DFT results

## LiRhCo2C in P4/mmm, No. 123
GGA-PBEsol results
formation energy from the elements: 0.0 eV atom⁻¹

## ordered Ga0.625Al0.375As in R3m, No. 160, R3m ordering, 12% unlike pairs
GGA-PBEsol results
formation energy from the elements: -0.4 eV atom⁻¹

## TiAlO3 in R3m
HSE results
formation energy from the elements: -2.8 eV atom⁻¹

## Hf3VMoC5 in Cm, No. 8
r2SCAN+SOC results
remark: doubtful: it includes the strain energy of another functional's geometry
formation energy from the elements: -0.7 eV atom⁻¹